Calculated properties

* 3R-moly disulfide, Ni atom occupying a Mo lattice site: DD-RSH-CAM distance from the Ni atom to its nearest neighbour, S (charge -3) 2.32 Å, displacement of the Ni atom from the lattice site (charge -3) 0.41 Å